First-principles data

We ran PBE0 on Hf₃Ca₂O₈ [C2/m] and found that its total magnetic moment per atom is 0.00 μ_B/atom.

When V3MoC4 [P63/mmc] is calculated with r2SCAN (remark: the magnetic order is undecided), the total magnetic moment per atom is 0.05 μ_B/atom.

We ran r2SCAN+U on Pd₃Cu₂O₅ [Cccm] and found that its total magnetic moment per atom is 0.00 μ_B/atom.

When CsRhTe2 [P63/mmc] is calculated with r2SCAN+rVV10, the total magnetic moment per atom is 0.00 μ_B/atom.

We ran r2SCAN+rVV10 on In₃AuTe₅ [P1] and found that its total magnetic moment per atom is 0.00 μ_B/atom.

We ran r2SCAN on AuS (gold monosulfide) [Cccm] and found that its total magnetic moment per atom is 0.00 μ_B/atom.

When Cu₂SiTe₃ [Cmc2₁] is calculated with HSE06, the total magnetic moment per atom is 0.00 μ_B/atom.

When orthorhombic perovskite samarium ferrite is calculated with r2SCAN+U (remark: 4f moments left out), the total magnetic moment per atom is 0.00 μ_B/atom. In the lab, it shows a saturation moment per atom of 0.0082 μB (orthoferrite, in a saturating field, weak ferromagnetic moment of canted antiferromagnet).